Within GGA-PBEsol, Zr2WRh (P4/mmm, #123) is found to have an elastic stiffness constant C13 of 129.8 GPa, an elastic stiffness constant C33 of 271.8 GPa, an elastic stiffness constant C44 of 66.25 GPa, a direction-averaged Drude plasma frequency of 4.774 eV, an intraband plasma frequency ω_p (E ∥ ab) of 4.981 eV and an ω_p ∥ c of 4.330 eV.
Sc2GaAlN4 (P3m1, #156) was studied in GGA-PBEsol, where its elastic stiffness constant C13 equals 123.2 GPa, its elastic stiffness constant C33 equals 220.7 GPa, its elastic stiffness constant C44 equals 56.84 GPa, its Poisson's ratio ν_H in the Hill approximation equals 0.330, its longitudinal sound speed in the polycrystalline material equals 7.858 km/s and its aggregate shear-wave velocity V_S equals 3.962 km/s.
AgYSSe (R3m, #160) was studied in GGA-PBEsol, where its elastic stiffness constant C13 equals 54.62 GPa, its elastic stiffness constant C33 equals 83.74 GPa, its elastic stiffness constant C44 equals 9.48 GPa, its Poisson's ratio ν_H in the Hill approximation equals 0.379, its longitudinal sound speed in the polycrystalline material equals 4.090 km/s and its aggregate shear-wave velocity V_S equals 1.808 km/s.
Within GGA-PBEsol, ordered Hg0.125Zn0.875S (P3m1, #156) is found to have an elastic stiffness constant C13 of 47.36 GPa, an elastic stiffness constant C33 of 141.6 GPa, an elastic stiffness constant C44 of 27.08 GPa, a Poisson's ratio ν_H in the Hill approximation of 0.318, a longitudinal sound speed in the polycrystalline material of 4.953 km/s and an aggregate shear-wave velocity V_S of 2.557 km/s.
Within GGA-PBEsol, CsY2TlS4 (P-6m2, #187) is found to have an elastic stiffness constant C13 of 29.62 GPa, an elastic stiffness constant C33 of 91.02 GPa, an elastic stiffness constant C44 of 26.04 GPa, a Poisson's ratio ν_H in the Hill approximation of 0.265, a longitudinal sound speed in the polycrystalline material of 4.086 km/s and an aggregate shear-wave velocity V_S of 2.312 km/s.
Within GGA-PBEsol, Sr2ZnAl (R3m, #160) is found to have an elastic stiffness constant C13 of 14.58 GPa, an elastic stiffness constant C33 of 20.70 GPa, an elastic stiffness constant C44 of 6.35 GPa, a direction-averaged Drude plasma frequency of 3.677 eV, an intraband plasma frequency ω_p (E ∥ ab) of 3.714 eV and a ⟨ρλ⟩ (orientational average) of 16.15 10⁻¹⁶ Ω m².
Within GGA-PBEsol, GaAl5P3As3 (P3m1, #156) is found to have an elastic stiffness constant C13 of 39.30 GPa, an elastic stiffness constant C33 of 161.3 GPa, an elastic stiffness constant C44 of 33.93 GPa, a Poisson's ratio ν_H in the Hill approximation of 0.274, a Vickers hardness (empirical model) of 6.338 GPa and a longitudinal sound speed in the polycrystalline material of 6.345 km/s.
CsMg4As3 (P4/mmm, #123) was studied in GGA-PBEsol, where its elastic stiffness constant C13 equals 11.20 GPa, its elastic stiffness constant C33 equals 39.95 GPa, its elastic stiffness constant C44 equals 11.34 GPa, its Poisson's ratio ν_H in the Hill approximation equals 0.226, its longitudinal sound speed in the polycrystalline material equals 3.892 km/s and its aggregate shear-wave velocity V_S equals 2.317 km/s.
Within GGA-PBEsol, CsLi2TeBr (I4mm, #107) is found to have an elastic stiffness constant C13 of 8.95 GPa, an elastic stiffness constant C33 of 19.78 GPa, an elastic stiffness constant C44 of 5.89 GPa, a Poisson's ratio ν_H in the Hill approximation of 0.255, a longitudinal sound speed in the polycrystalline material of 2.552 km/s and an aggregate shear-wave velocity V_S of 1.463 km/s.
Al4PAsSb2 (R3m) was studied in GGA-PBEsol, where its elastic stiffness constant C13 equals 34.60 GPa, its elastic stiffness constant C33 equals 126.4 GPa, its elastic stiffness constant C44 equals 29.33 GPa, its Poisson's ratio ν_H in the Hill approximation equals 0.273, its Vickers hardness (empirical model) equals 5.121 GPa and its longitudinal sound speed in the polycrystalline material equals 5.373 km/s.
Within LDA, BaCa3S4 (P4/mmm) is found to have an elastic stiffness constant C13 of 21.54 GPa, an elastic stiffness constant C33 of 140.9 GPa, an elastic stiffness constant C44 of 26.92 GPa, a Poisson's ratio ν_H in the Hill approximation of 0.249, a longitudinal sound speed in the polycrystalline material of 5.760 km/s and an aggregate shear-wave velocity V_S of 3.331 km/s.
PbCdSe2 (R3m, #160) was studied in LDA, where its elastic stiffness constant C13 equals 28.13 GPa, its elastic stiffness constant C33 equals 93.10 GPa, its elastic stiffness constant C44 equals 8.11 GPa and its Poisson's ratio ν_H in the Hill approximation equals 0.373.
Within BEEF-vdW, Ta2Nb (I4/mmm, #139) is found to have an elastic stiffness constant C13 of 154.5 GPa, an elastic stiffness constant C33 of 259.7 GPa, an elastic stiffness constant C44 of 59.59 GPa, a direction-averaged Drude plasma frequency of 7.995 eV, an intraband plasma frequency ω_p (E ∥ ab) of 8.283 eV and an ω_p ∥ c of 7.386 eV.
CaPtAl2 (R3m) was studied in GGA-PBEsol, where its elastic stiffness constant C13 equals 30.34 GPa, its elastic stiffness constant C33 equals 80.42 GPa, its elastic stiffness constant C44 equals 33.59 GPa, its direction-averaged Drude plasma frequency equals 5.284 eV, its intraband plasma frequency ω_p (E ∥ ab) equals 5.593 eV and its ω_p ∥ c equals 4.605 eV.
Within GGA-PBEsol, Fe4Ga3 (I4/mmm, #139) is found to have an elastic stiffness constant C13 of 129.1 GPa, an elastic stiffness constant C33 of 197.6 GPa, an elastic stiffness constant C44 of 96.03 GPa, a maximum local spin moment of 2.312 μ_B, a Poisson's ratio ν_H in the Hill approximation of 0.325 and a longitudinal sound speed in the polycrystalline material of 5.300 km/s.
Within GGA-PBEsol, LaRhSi2 (R-3m, #166) is found to have an elastic stiffness constant C13 of 72.08 GPa, an elastic stiffness constant C33 of 165.4 GPa, an elastic stiffness constant C44 of 70.75 GPa, a direction-averaged Drude plasma frequency of 3.615 eV, an intraband plasma frequency ω_p (E ∥ ab) of 3.975 eV and an ω_p ∥ c of 2.757 eV.